Calculated properties

[r2SCAN ΔSCF on r2SCAN+rVV10 geometries] bare Co(0001), surface Co atom (bonded to 9 Co, and to Si of the adsorbate; level with the adsorbate-free surface's top heavy atom; one of 3 alike) beside reacted SiH2I2 (split into SiH (on Co), H (on Co) and 2 × I (on Co)), coverage 1.19 per nm² (remark: its lab check passed, but had no case like this; other products may be lower; about the mean of a spin-split line): cobalt 2p3/2 core-electron binding energy shift (ΔCEBE) from the same level in the substrate = -0.09 eV, Co 2p3/2 BE shift from the substrate line (initial-state part only) = -0.09 eV, core-hole screening contribution to the Co 2p3/2 BE shift relative to the substrate signal = 0.00 eV